Simulation summary

compound; symmetry; system; functional; remark; result
a-InGaO (In:Ga = 2:1); -; O atom (bonded to 1 In and 2 Ga at 1.80 to 2.13 Å), defect-free, quenched sample 6; HSE06 on r²SCAN geometries; "such values missed their lab check; a learned potential made the glass"; C_Q (e²qQ/h) of ¹⁷O 6.19 MHz
metathesis reaction IrCl(CO)3 + SiH(CH3)3 → IrH(CO)3 + SiCl(CH3)3 in the gas phase; -; -; r²SCAN-D4//ωB97X-D3(BJ); not checked against measurements; 298 K enthalpy of the transition structure for elementary step 1 of 2 on the singlet PES relative to infinitely separated reactants 16.6 kJ mol⁻¹
gaseous OsO2Cl2; -; name: dichlorodioxoosmium; G0W0@ωB97X-D3(BJ)//ωB97X-D3(BJ); not checked against measurements; "vertical ionization energy from occupied level 7 (counted from the HOMO, degenerate levels as one) 13.5 eV; vertical ionization energy from occupied level 8 (counted from the HOMO, degenerate levels as one) 14.6 eV; vertical ionization energy from occupied level 9 (counted from the HOMO, degenerate levels as one) 15.3 eV; vertical ionization energy from occupied level 10 (counted from the HOMO, degenerate levels as one) 15.3 eV; vertical ionization energy from occupied level 11 (counted from the HOMO, degenerate levels as one) 16.2 eV; vertical ionization energy from occupied level 12 (counted from the HOMO, degenerate levels as one) 16.7 eV"
[Ce(C3H2O4)2(H2O)4]⁻ in aqueous solution; -; "square antiprismatic, doublet, ligand bound by 4 carboxyl O; ligand, in any protonation state: malonate"; B3LYP-D4/C-PCM with no outer waters; -; "shortest Ce–ligand bond distance among the carboxyl O donors 2.419 Å; Ce–O(ligand carboxyl) bond length (max.) 2.471 Å; shortest Ce–O(water) distance 2.624 Å; maximum Ce–O(water) bond length 2.737 Å"
O2 interstitial in amorphous InGaZnO4 with a low mass density of 4.75 g cm⁻³; -; mean over sites beside voids; HISS; "a learned potential made the glass; not checked against measurements, and a related check on crystals missed"; U_eff 0.63 eV
aqueous cleavage of the Ge-Ge bond of GeH3-GeH3 (a cluster model of germanium) by OH⁻ with N(CH3)4⁺; -; 3 further explicit waters, etchant at 1 mol/L, its parts already together, direct path with no adduct; r²SCAN-D4/SMD//B3LYP-D4; this method missed its lab check; "G_rel of the reactant complex (RC) at 25 °C, with the infinitely separated reactants set to zero 24.8 kJ mol⁻¹; ΔG(TS1) vs. separated reactants (Ge-O forms, Ge-Ge breaks, H transfer, 25 °C) 89.5 kJ mol⁻¹; relative Gibbs energy ΔG of the intermediate (bond cleaved, incoming group bound to the central atom, 25 °C, separated reactants as zero) 74.8 kJ mol⁻¹; ΔG(separated reactants → product complex) at 25 °C 29.3 kJ mol⁻¹"
a-GaZnO (Ga:Zn = 1:5); -; "Zn atom (bonded to 4 O; 3.79 Å from the defect) at an O vacancy (charge +2; the missing O was bonded to 4 Zn; nearest metals Zn at 2.1 Å, Zn at 2.4 Å, Zn at 2.6 Å, Zn at 3.0 Å and Ga at 3.2 Å)"; HSE06 on r²SCAN geometries; "such values missed their lab check; a learned potential made the glass; includes a lasting rearrangement of the glass"; ⁶⁷Zn NMR quadrupolar coupling parameter C_Q -35.7 MHz
S on Si's site with added H near the interface of SiO2 on Si(001) (model 3); -; 3.7 Å into the Si from interface 1; HISS; "one site in one model; one charge is only metastable; the same calculation in HSE06 missed its lab check"; "Et − Ev (+1/0), Si 1.49 eV; Et − Ev (0/-1), Si 1.52 eV"
a-InZnO (In:Zn = 2:1); -; "O atom (bonded to 2 In and 2 Zn; 3.69 Å from the defect) at an O vacancy holding one H (charge +1; as H on metal; the missing O was bonded to 3 In and 1 Zn; nearest metals In at 2.1 Å, Zn at 2.4 Å, In at 2.6 Å, In at 2.7 Å and In at 3.0 Å)"; r2SCAN meta-GGA; "not checked against measurements; a learned potential made the glass; includes a lasting rearrangement of the glass; without the cell's charged background, about 0.2 eV higher per unit of positive charge; with the core hole its sign may differ"; "initial-state ΔBE(O 1s) vs. the O mean in the defect-free film -0.48 eV; initial-state O 1s core-level binding energy shift relative to the same atom in the defect-free structure 0.21 eV"
a-In–Ga–Zn–O with cation ratio In:Ga:Zn = 2:1:1; -; "Zn atom (bonded to 6 O; 3.93 Å from the defect) at an O vacancy holding one H (charge -1; as H on metal; the missing O was bonded to 3 In and 1 Zn; nearest metals In at 1.8 Å, In at 2.1 Å, Zn at 2.2 Å, In at 2.3 Å and Ga at 3.2 Å)"; r2SCAN meta-GGA; "not checked against measurements; a learned potential made the glass; it may ionize in a larger cell; metals trap two of the electrons, and in HSE06 such forms are almost never as stable as charge +1; without the cell's charged background, about 0.2 eV higher per unit of positive charge; with the core hole its sign may differ"; "initial-state ΔBE(Zn 1s) vs. the Zn mean in the defect-free film -0.35 eV; initial-state Zn 1s core-level binding energy shift relative to the same atom in the defect-free structure 0.04 eV"
OH-terminated amorphous Al2O3 (7.2 OH nm⁻²); -; N atom (bonded to 2 C and Zr, and to Al of the surface) of intact adsorbed Zr(NEtMe)4, coverage 0.45 per nm²; PBEsol ΔSCF on r²SCAN+rVV10 geometries; "not checked against measurements; one small patch, and a learned potential made the glass; the surface is metastable, as it has a lower form; at best metastable, as a reacted form is lower; a bond of the surface opens"; ΔEB(N 1s) relative to N bound to 2 C and Zr in TEMAZr vapor 0.62 eV
gaseous IrH2F4; -; -; ωB97X-D3(BJ); a species has a lower, rearranged form; permanent dipole moment 2.04 D
β-Ga2O3 (010) surface without adsorbates; -; "surface O atom (bonded to 4 Ga; 1.6 Å below the adsorbate-free surface's top heavy atom) beside reacted AlMe3 (split into C2H6Al (on Ga and O) and CH3 (on Ga)), coverage 0.73 per nm²"; r²SCAN ΔSCF on r²SCAN+rVV10 geometries; "its lab check passed, but had no case like this; the surface is metastable, as it has a lower form; other products may be lower"; "O 1s BE (vs. E_vac of the adsorbate-free surface, one-point calibration to experiment) 536.85 eV; EB(O 1s) − EB(substrate O 1s) 0.51 eV; initial-state contribution to the substrate-referenced oxygen 1s binding-energy shift 0.83 eV; O 1s XPS shift due to final-state effects, measured from the substrate's own peak -0.32 eV"
AlN(0001), with three F for every four top Al atoms; -; Cl atom (bonded to Si) of intact adsorbed SiCl4, coverage 1.00 per nm²; r²SCAN on r²SCAN+rVV10 geometries; "the slab has an unscreened polarization field; at best metastable, as a reacted form is lower; a bond of the surface opens"; "atoms-in-molecules (AIM) charge on Cl in the ground state -0.66 e; Q_Bader of Cl (final state, incl. core-hole charge) 0.09 e; increase in the adsorbate's Bader electron population with the core hole (an overestimate of the charge transfer) 0.16"
gas-phase abstraction Cu(P(CH3)3)(acac) + OH → Cu(CH3C(O)CHC(CH2)O)(P(CH3)3) + H2O; -; acac: acetylacetonate; PBE0-D3(BJ)//ωB97X-D3(BJ); the same calculation in ωB97M-V missed its lab check on transition metals' reaction enthalpies; H(products) − H(reactants) at 298 K -98.1 kJ mol⁻¹
zinc-blende InP; F-43m; Cr on In's site, neutral, 3 unpaired electrons; r²SCAN + T-matrix and Boltzmann transport; "this method missed its lab check; leaves out scattering by the defect's spin or reorientation; rough, as it's largely extrapolated to long waves; rough, as its electronic state depends on the k-points"; lattice part of the thermal conductivity at 300 K with 1 × 10²¹ defects per cm³ 2.77 W m-1 K-1
hexagonal Al1 N1 Ti2; P63/mmc; boron trapped by the aluminum vacancy, B next to 6 Al and 6 Ti, including the vacancy's formation, B taken from B2H6 with release of H2, removed Al referred to the pure element; RPBE on rescaled r²SCAN geometries; not checked against measurements; "energy of solution ΔE_sol (ZPE not included) 2.35 eV; impurity solution energy after r2SCAN zero-point correction 1.96 eV"
a-InGaO (In:Ga = 1:2); -; "O atom (bonded to 3 Ga; 2.86 Å from the defect) at interstitial H (charge -1; as a hydroxyl; nearest metals Ga at 2.5 Å, Ga at 2.6 Å, In at 2.6 Å, Ga at 2.8 Å and In at 2.8 Å)"; LAK on r²SCAN geometries; "such values missed their lab check; a learned potential made the glass; metals trap two of the electrons, and in HSE06 such forms are almost never as stable as charge +1; includes a lasting rearrangement of the glass"; C_Q (e²qQ/h) of ¹⁷O 4.87 MHz
rutile cell of 12 TiO2 formula units in which 4 Zn and 8 Ta occupy Ti sites; -; lowest arrangement found, stress-free, space group P42/mnm; DD-PBE0 on r²SCAN+rVV10 geometries; not checked against measurements; computed E_gap 4.58 eV
c-BN; -; Cr on the B site (CrB), charge -1, spin 2, about Cs symmetry; DD-PBE0 on HSE06 geometries; -; "summed spin population Σρ(B) 0.33 electrons; summed spin population Σρ(Cr) 3.25 electrons; summed spin population Σρ(N) 0.41 electrons"
the reaction SiFI3* → SiFI2* + I* on Si/Ti-terminated C54-TiSi2(131) (axes a < b < c); -; -; rev-vdW-DF2; "not checked against measurements; an adsorbate has partly split; close to its periodic image, so may depend on the cell's size"; ΔE of reaction with adsorbates at infinite separation -1.40 eV
a-In–Ga–Zn–O with cation ratio In:Ga:Zn = 5:1:6; -; "In atom (bonded to 6 O; 2.66 Å from the defect) at an O vacancy with one H 3.7 Å away (charge -1; as H on metal; the missing O was bonded to 2 In and 2 Zn; the metals nearest to the vacant site are Zn at 1.8 Å, In at 2.0 Å, Zn at 2.3 Å, In at 2.7 Å and In at 3.4 Å)"; LAK on r²SCAN geometries; "such values missed their lab check, which had only other elements; a learned potential made the glass; it may ionize in a larger cell; metals trap two of the electrons, and in HSE06 such forms are almost never as stable as charge +1"; QCC C_Q for In-115 223 MHz
wurtzite GaN; P63mc; interstitial Ta, net spin 1 μB at charge +2 and 0 μB at charge +1, in a metastable form at charge +1; r2SCAN meta-GGA; "the same atoms are lower as another defect; one charge would lose its carrier to a band; one vibration describes it poorly; such values missed their lab check"; "Huang–Rhys factor in charge state +2, starting from the geometry of charge state +1 23; effective phonon frequency ħΩ for charge state +2 in the +2/+1 configuration coordinate diagram 19 meV; effective phonon frequency ħΩ for charge state +1 in the +2/+1 configuration coordinate diagram 20 meV; spectral width of the emission at T = 0 K (h⁺ capture, initial q = +1) 0.31 eV"
O1 Zn1; -; Cu on the Zn site adjacent to a vacant Zn site (CuZn–VZn), net spin 3 μB at charge 0 and 2 μB at charge -1; r2SCAN meta-GGA; -; "total mass-weighted distortion ΔQ (0/-1) 0.87 amu^½ Å; maximum atomic displacement between charge states 0 and -1 0.08 Å"
amorphous In-Ga-Zn oxide (In:Ga:Zn = 1:1:4); -; H on metal at an O vacancy holding one H (charge +1); r2SCAN meta-GGA; "such values missed their lab check, which had only other elements; a learned potential made the glass; some sites include a lasting rearrangement of the glass"; mean absolute value of C_Q(H-2) over the 3 sites bonded to 3 Zn 0.038 MHz
a 6-atom Sn cluster on Ir(111); -; unreacted with the surface; DFT (PBEsol); "the same calculation in r2SCAN+rVV10 missed its lab check; a larger cell may hold a lower, longer shape"; energy of the heaped or upright form relative to the flat-lying form 1.96 eV
N out-diffusion at the Al-terminated γ-TiAl(110) surface; -; indices of the four-atom cell, the most weakly bound atom of an adsorbed layer of 4.4 N atoms/nm² (3 per cell), with the others left on the surface, from its most stable site 2.15 to 5 Å deep to that up to 2.15 Å deep; r²SCAN+rVV10 on rescaled rev-vdW-DF2 geometries; "not checked against measurements; the slab may have a lower magnetic state; the shallow and deep sites lie at nearly one depth"; ZPE-uncorrected overall barrier 2.29 eV
Nb at the coincidence-site-lattice interface Ru(0001)/β-Si3N4(0001); -; one solute atom per 1.58 nm², matched at 25:3 surface cells, rotated by 30°, Si3N4 strained by 2.6% and 2.6%; r2SCAN meta-GGA; "not checked against measurements; an idealized interface, with no sites tried inside the Si3N4; the fracture surfaces are metastable"; free-surface segregation energy in ruthenium, solute on the Ru fracture surface, referenced to a bulk substitutional site (negative if bound) -0.54 eV
second intermediate in the aqueous cleavage of the Si-O bond of Si(OH)2F-OSi(OH)3 (a cluster model of SiO2) by acid hydrolysis with H3O⁺; -; "1 further explicit water, etchant at 1 mol/L, associative path; at this point: adduct"; B3LYP-D4/C-PCM; -; Si–O distance to the leaving group 1.922 Å
Mg1 O1; -; Li on the Mg site adjacent to a vacant Mg site (LiMg–VMg), charge -1, spin 1, about C2v symmetry, nucleus: Mg with 6 O at 2.02 to 2.20 Å, 2.2 Å from the atom with the most spin, mean of 2 alike; DD-PBE0 on HSE06 geometries; the isotropic part lacks core polarization; "isotropic hyperfine constant a(²⁵Mg) 1.94 MHz; axial component b of the ²⁵Mg hyperfine tensor (A∥ = A_iso + 2b) -0.57 MHz"
amorphous SiO2 with 4.1 OH per nm²; -; "reaction O-H* + O-Zr(NEt2)3* → (O)2Zr(NEt2)2* + HNEt2 (later ligand exchange; following O-H* + Zr(NEt2)4 → O-Zr(NEt2)3* + HNEt2; the grafted Zr is bonded to one O of the surface), 1.45 nm² cell"; RPBE//r²SCAN+rVV10; "not checked against measurements; one patch of a glass that a learned potential made"; ΔE (reaction, separated products, best site found) -1.05 eV
HfZrO4; Pc; Sc on Hf's site next to Ta on Hf's site, polar orthorhombic phase, Hf and Zr in alternate (001) planes, charge -1, spin 1/2, about C1 symmetry, nucleus: Sc with 7 O at 2.07 to 2.39 Å, part of the defect, 3.52 Å from the atom with the most spin; DD-PBE0 on HSE06 geometries; transition-metal guests' couplings missed their lab check; "isotropic ⁴⁵Sc hyperfine coupling constant A_iso -0.65 MHz; b(⁴⁵Sc) (where A∥ = a + 2b) 0.31 MHz"